| formula | symmetry | system | method | remark | result |
|---|---|---|---|---|---|
| monoclinic Al5As4Sb | Cm | Si substituting for As (site 2 of 2), 1/12 substitution | DFT (r2SCAN) | - | lattice constant a 7.070 Å; lattice constant b 20.44 Å; lattice constant c 4.072 Å; mean distance from the doped site to its 4 nearest neighbours 2.428 Å; change in volume per atom 0.136 % |
| NbPt2 | - | (110) thin film, thickness of about 10 Å, with substitution of the outermost Nb by Ta | hybrid DFT (HSE06) | - | work function 5.0 eV |
| tetragonal MgCd2HgSe4 | I-42m | - | SevenNet-l3i5 (machine-learned potential) | - | formation energy -0.7 eV per atom |
| LiNbO3-type NiTiO3 | - | As substituting for O, 1/24 substitution | DD-r²SCANH | not the ground state | calculated widest gap near the Fermi level 1.336 eV; calculated gap between filled and empty levels 1.336 eV; net spin moment of the cell 15 μB; largest spin moment on one atom 1.722 μB |